Calculated properties

Rh [No. 225], Ag randomly substituted for Rh, defect-to-lattice-site ratio 5.8:100; DFT (PBEsol); atomic RMSD from ideal lattice sites: 0.04 Å; largest principal strain against the perfect crystal at equal volume, in any cell, uncertain by up to 2 points: 0.1 %
AlRh [No. 221], Si randomly substituted for Al, 12% of Al sites, equivalent to 6.1 per 100 total lattice sites; DFT (PBEsol); atomic RMSD from ideal lattice sites: 0.04 Å; largest principal strain against the perfect crystal at equal volume, in any cell, uncertain by up to 2 points: 0.4 %
CuAl2 [I4/mcm], randomly placed S atoms on Al sites, 11.9 per 100 lattice sites, or 18% of the Al sites; DFT (PBEsol) (remark: the lattice partly rebuilt itself on relaxing); atomic RMSD from ideal lattice sites: 0.44 Å; largest principal strain against the perfect crystal at equal volume, in any cell, uncertain by up to 2 points: 1.9 %
TiN [Fm-3m], randomly placed B atoms on N sites, 2.9 per 100 lattice sites, or 6% of the N sites; DFT (PBEsol); atomic RMSD from ideal lattice sites: 0.02 Å; largest principal strain against the perfect crystal at equal volume, in any cell, uncertain by up to 2 points: 0.1 %
Ir [No. 225], Br randomly substituted for Ir, defect-to-lattice-site ratio 2.9:100; DFT (PBEsol); atomic RMSD from ideal lattice sites: 0.06 Å; largest principal strain against the perfect crystal at equal volume, in any cell, uncertain by up to 2 points: 0.1 %